Task: estimate the DFT (PBEsol) result for the band of the twist of CH2 bonded to C and Si (mixed with the rock of CH3 bonded to C; the higher in wavenumber of 2 such; one mode per cell) at the reacting site after the step O-H* + Si(nPr)(OMe)3 → O-Si(nPr)(OMe)2* + MeOH on α-cristobalite SiO2(101) with 4.9 single silanols per nm² (1.6 nm² cell) (remark: such values missed their lab check in r2SCAN+rVV10; the product may have lower forms).
Answer: harmonic wavenumber 1167 cm-1

Q: What does r2SCAN+rVV10 give for the band of the bend of SiH bonded to two Cl and Ge (the lower in wavenumber of 2 such; one mode per cell) at the reacting site after the step SiH2Cl2(g) → SiHCl2* + H* (at the two atoms of one dimer (bare Ge and bare Ge)) on silicon (001) (clean, 2x1 reconstruction) (2.4 nm² cell) (remark: the product may have lower forms)?
A: The harmonic wavenumber is 735 cm-1 and the harmonic wavenumber with D in place of H is 560 cm-1.